1. YPt5As (No. 123), phosphorus-for-arsenic substitution, 1 of 4 replaced: optPBE-vdW DOS near EF (about ±0.4 eV) 0.291 states/eV per atom
2. Ca4La (No. 166): r2SCAN+SOC (remark: doubtful: it includes the strain energy of another functional's geometry) E_f 0.04 eV per atom
3. Sm2O2S (samarium oxysulfide) (No. 164): rMS-RPBEl calculated bandgap energy 0.00 eV
4. BaCuSi (P-6m2), (11-20) surface, 8.2 Å film: TM workfunction 2.83 eV
5. HfRhNiSn (F-43m), (110) surface, 9.0 Å film: OFR2 DOS near EF (about ±0.2 eV) 0.696 states/eV per atom
6. LaNi8P2 (C2/m), neutral Ni vacancy (next to 9 Ni and 2 P), 33-atom cell: HSE06 hybrid DFT DOS near EF (about ±0.4 eV) 0.433 states/eV per atom
7. YNbO4 (yttrium orthoniobate) (No. 13), (010) surface plane, slab thickness = 5.4 Å: BEEF-vdW IP 7.33 eV
8. InGa3Al2As6 (P1), Sn substituting for As (site 6 of 6), 1 in 12: TASK calculated widest band gap in the vicinity of the Fermi level 0.529 eV, calculated HOMO-LUMO gap 0.000 eV
9. Pt3Au2Cu4 (No. 12): HSE06 hybrid DFT DOS near EF (about ±0.2 eV) 0.252 states/eV per atom
10. InGaAsP (No. 1): BEEF-vdW excess enthalpy over a mechanical mixture of Cmmm InGaP2 and Cmmm InGaAs2 6.629 meV per atom
11. HfZr2S6 (P-31m): MN12-SX calculated bandgap energy 1.88 eV
12. EuHg (Pm-3m), (110) surface, 5.4 Å film: DFT (PBEsol) (remark: doubtful) DOS near EF (about ±0.2 eV) 1.234 states/eV per atom
13. Mn2Co2Ni2Au2N (No. 69): DFT-LDA DOS near EF (about ±0.4 eV) 0.920 states/eV per atom, near-EF spin polarization -15.83 %, largest on-site spin moment 2.867 Bohr magnetons
14. Cs3RbAg2P2 (No. 6): HSE06 hybrid DFT calculated widest band gap in the vicinity of the Fermi level 1.613 eV, calculated HOMO-LUMO gap 1.613 eV
15. ZrTi3NbN5 (No. 160), neutral zirconium antisite on the titanium site (site 1 of 3), 40-atom supercell, referenced to the pure elements: DFT (PBEsol) defect formation energy 0.21 eV
16. SrAl5Ga (No. 99): r2SCAN-L (remark: doubtful: it includes the strain energy of another functional's geometry) excess enthalpy over a mechanical mixture of P4/mmm SrGa6 and P4/mmm SrAl6 -23.14 meV per atom
17. Mg4Pt2Ga3 (No. 12): DFT-LDA (remark: doubtful: it includes the strain energy of another functional's geometry) E_f -0.53 eV per atom
18. cubic perovskite BaMoO3 (No. 221): rev-vdW-DF2 DOS near EF (about ±0.4 eV) 0.407 states/eV per atom
19. LaYO4 (No. 8): HSE06 hybrid DFT calculated bandgap energy 5.49 eV
20. CsKS (No. 129), (100) surface plane, slab thickness = 15.1 Å: DFT-LDA IP 3.23 eV
21. RbCo3O6 (No. 12), (010) surface plane, slab thickness = 16.8 Å: DFT (PBEsol) net magnetic moment μ 0.30 μB/atom
22. RbLiPbCl6 (No. 149), neutral interstitial chlorine, 27-atom supercell, referenced to the pure elements: vdW-DF2 (remark: doubtful: it includes the strain energy of another functional's geometry) defect formation energy 0.00 eV
23. Ag8CuIn3 (No. 156), neutral silver vacancy (site 6 of 8), 48-atom supercell: SG4 (remark: doubtful: the cells may differ in a second way, such as a distortion that only some of them made, so their differences needn't come from the stated change) DOS near EF (about ±0.4 eV) 0.307 states/eV per atom
24. RhPd, (11-20) film, about 10 Å thick, with Au for the outermost Pd: N12 workfunction 4.68 eV